Simulation summary

Within HISS, the (11-20) surface of Pb2SnS2Se [P-3m1] (8.4 Å film) is found to have an ionization potential of 5.03 eV.